Simulation summary

* Ta-W compound Ta3W13 [Amm2, No. 38]: HSE12s density of states within about 0.4 eV of the Fermi level 0.306 states/eV per atom
* Ag-Al compound Ag3Al5 [P4mm, No. 99]: r2SCAN+rVV10 density of states within about 0.4 eV of the Fermi level 0.287 states/eV per atom
* Sc2SbBi [Pbcm, No. 57]: HISS density of states within about 0.4 eV of the Fermi level 0.128 states/eV per atom
* tantalum gallium carbide Ta5Ga2C3 [R-3m, No. 166], point defect Li(Ga), 1 out of 8: r2SCAN+SOC density of states within about 0.4 eV of the Fermi level 0.301 states/eV per atom
* BaSrCaRuO6 [F-43m, No. 216]: PBEsol+SOC (remark: not the ground state) density of states within about 0.4 eV of the Fermi level 0.404 states/eV per atom, largest spin moment on one atom 1.158 μB, largest orbital moment on one atom, in size 0.065 μB
* hafnium tungsten molybdenum silicide HfWMo2Si8 [Cmmm, No. 65], neutral point defect V(Si) (next to 4 Mo, 5 Si and 1 W), simulation box of 24 atoms: r²SCAN density of states within about 0.4 eV of the Fermi level 0.382 states/eV per atom
* PtCu6 [R-3m], neutral Pt vacancy, 28-atom cell: r²SCAN density of states within about 0.4 eV of the Fermi level 0.300 states/eV per atom
* Ta4Mo5 [I4/mmm], Nb substituting for Ta, 1 in 12: HSE06 density of states within about 0.4 eV of the Fermi level 0.547 states/eV per atom
* In2Ga6N7Sb [Pm, No. 6], point defect C(N) (site 5 of 7), 1 out of 14: r²SCAN density of states within about 0.4 eV of the Fermi level 0.074 states/eV per atom
* Mg-Hf-In compound MgHf12In3 [P4/mmm, No. 123]: HSE03 density of states within about 0.4 eV of the Fermi level 0.731 states/eV per atom
* CaPd2Sn [P63/mmc], Zn substituting for Sn, 1 in 8: rev-vdW-DF2 density of states within about 0.4 eV of the Fermi level 0.488 states/eV per atom
* Sr-Mg-Pd-Ga compound SrMgPd2Ga [I-4m2, No. 119], point defect Zn(Ga), 1 out of 5: r2SCAN+SOC density of states within about 0.4 eV of the Fermi level 0.424 states/eV per atom
* MnCo2Al [Fm-3m], Pb substituting for Mn, 25% Pb: LDA density of states within about 0.4 eV of the Fermi level 0.656 states/eV per atom, spin polarisation near the Fermi level 49.22 %, net spin moment of the cell 13.03 μB, largest spin moment on one atom 2.548 μB
* Hf2TiTe6, neutral Ti-on-Te antisite (next to 3 Hf) in a sheet, 27-atom cell: SOGGA density of states within about 0.4 eV of the Fermi level 0.662 states/eV per atom
* vanadium(IV) oxide(R), point defect Ti(V), 1 out of 8: HSE06 (remark: doubtful: the cells may be in different spin or electronic states, so their differences needn't come from the stated change) density of states within about 0.4 eV of the Fermi level 0.002 states/eV per atom
* uranium tungsten boride UWB4 [Cmmm, No. 65], neutral point defect V(W), simulation box of 24 atoms: r²SCAN density of states within about 0.4 eV of the Fermi level 0.545 states/eV per atom, spin polarisation near the Fermi level 34.27 %, largest spin moment on one atom 1.528 μB